Simulation summary

Crystal & Space group & Method & E$_{form}$ [eV/atom] \\
\hline
Hf4Co2Bi5 & P2/m & r2SCAN+rVV10 & -0.15 \\